DFT results

Compound; Symmetry; Method; Bulk modulus B_0 [GPa]
BeCd4S4Se; No. 160; DFT-PBEsol; 62
GaBiO3; No. 161; PET-OMAD-S (machine-learned potential); 119
ScZrLa2Ge2; No. 71; DFT-PBEsol; 66
InPd2Au; No. 123; DFT-PBEsol; 168
Pt2YLa; No. 38; SevenNet-0 (machine-learned potential); 93
Sc2InAlGa2N6; Pm; SevenNet-l3i5 (machine-learned potential); 142
CuAlSnS4; I-4; DFT-PBEsol; 43
Al2GaIn2N5; No. 119; PET-OMAD-S (machine-learned potential); 165
In5NP4; No. 44; DFT-PBEsol; 74
Hg3BeTe4; No. 115; N12; 41
ZrHfSe2Te2; P2/m; rVV10; 31
BSi2As; No. 122; SOGGA; 115
AlGaAsSb; No. 160; PET-OMat-S (machine-learned potential); 52
BaSrLa4Mg2O10; I422; SevenNet-l3i5+D3(BJ) (machine-learned potential); 107
BiSrBaF; No. 129; DFT-PBEsol; 29
Ga2Al2N3P; Pmm2; DFT-PBEsol; 152
AlPbCsCl6; No. 149; MACE-MPA-0+D3(BJ) (machine-learned potential); 17
Ga2CdO4; No. 111; SevenNet-0 (machine-learned potential); 87
TlRbSe; No. 160; MACE-MPA-0 (machine-learned potential); 14
ZnCs4Sb2; No. 166; PET-MAD-S 1.6 (machine-learned potential); 10
Hf4CN2; I-4m2; DFT-PBEsol; 229
Pd5GaSe; P4/mmm; DFT-PBEsol; 163
TiZn2Al; P4/mmm; DFT-PBEsol; 116
PbGe3Si; Imm2; PET-OMAD-S (machine-learned potential); 55